{"formula": "Al on Ga's site with added F near the interface of amorphous SiO2 on amorphous InGaZnO4 (model 2)", "case": "2.3 Å into the amorphous InGaZnO4 from interface 1", "xc": "HSE06", "remark": "one site in one model; the passivant doesn't stay bonded at the defect; not checked against measurements", "E_b(F) referenced to F interstitial 7.0 Å inside a-InGaZnO₄, bound > 0, E_F = midgap of a-InGaZnO₄ [eV]": 0.48, "F binding energy relative to interstitial F 7.0 Å into a-InGaZnO₄, positive if bound, E_F at the CBM of a-InGaZnO₄ [eV]": 0.48}